[r2SCAN+rVV10] Au4ICl3 (Cmm2): in-plane effective electron mass m*e,∥ = 0.85 m_e, me* (DOS) = 1.1 m_e, effective density of states for electrons at T = 300 K = 2.8e+19 cm^-3, CB1–CB2 separation = 0.61 eV, valence-band hole effective mass = 0.70 m_e, in-plane mh* = 0.47 m_e
[r2SCAN+rVV10] AuAsO4 (Cc): in-plane effective electron mass m*e,∥ = 1.4 m_e, me* (DOS) = 6.6 m_e, effective density of states for electrons at T = 300 K = 4.3e+20 cm^-3, CB1–CB2 separation = 0.03 eV, valence-band hole effective mass = 4.1 m_e, in-plane mh* = 3.3 m_e
[r2SCAN+rVV10] C16H10AgF6N4O2Sb (P-1): in-plane effective electron mass m*e,∥ = 3.6 m_e, me* (DOS) = 7.9 m_e, effective density of states for electrons at T = 300 K = 5.5e+20 cm^-3, CB1–CB2 separation = 0.00 eV, hole DOS effective mass = 15 m_e, NV (300 K) = 1.4e+21 cm^-3
[r2SCAN+rVV10] Ba(H2Se)(SeH)2 (Pmc21): in-plane effective electron mass m*e,∥ = 0.88 m_e, me* (DOS) = 0.85 m_e, effective density of states for electrons at T = 300 K = 2e+19 cm^-3, CB1–CB2 separation = 0.25 eV, valence-band hole effective mass = 2.6 m_e, in-plane mh* = 2.1 m_e
[r2SCAN+rVV10] Pb2Pt3O8 (C2/m): in-plane effective electron mass m*e,∥ = 1.2 m_e, me* (DOS) = 3.3 m_e, effective density of states for electrons at T = 300 K = 1.5e+20 cm^-3, CB1–CB2 separation = 0.07 eV, valence-band hole effective mass = 1.6 m_e, in-plane mh* = 2.9 m_e
[r2SCAN+rVV10] HAs2PO6 (P21/c): in-plane effective electron mass m*e,∥ = 2.1 m_e, me* (DOS) = 2.3 m_e, effective density of states for electrons at T = 300 K = 9e+19 cm^-3, CB1–CB2 separation = 0.00 eV, valence-band hole effective mass = 1.9 m_e, in-plane mh* = 2.3 m_e
[r2SCAN+rVV10] Sb3AsSe6 (P21/m): in-plane effective electron mass m*e,∥ = 0.24 m_e, me* (DOS) = 0.56 m_e, effective density of states for electrons at T = 300 K = 1.1e+19 cm^-3, CB1–CB2 separation = 0.47 eV, valence-band hole effective mass = 0.49 m_e, in-plane mh* = 0.47 m_e
[r2SCAN+U+rVV10] InVF3 (C2/m): in-plane effective electron mass m*e,∥ = 0.62 m_e, me* (DOS) = 2.0 m_e, effective density of states for electrons at T = 300 K = 7.1e+19 cm^-3, CB1–CB2 separation within the CBM spin channel = 0.50 eV, valence-band hole effective mass = 4.9 m_e, in-plane mh* = 3.8 m_e